* Sc3InGa4N8 [P1]: DFT-PBE (remark: doubtful: it includes the strain energy of another functional's geometry) heat of formation -0.82 eV atom⁻¹
* PtTi, slab model of the (100) surface, about 9 Å thick, with Ni for the outermost Pt: DFT-PBE workfunction 4.01 eV
* ReS4W [Cm, no. 8], nanosheet, 1 layer: PBE+D3(BJ) mean nearest-neighbour (NN) spacing 2.393 angstrom, vertical distance between the top and bottom atoms 3.307 angstrom, lattice constant a 3.111 angstrom, lattice constant b 5.488 angstrom
* AgBaCuO2 [C2/c, no. 15]: DFT-PBE me* 1.22 m_e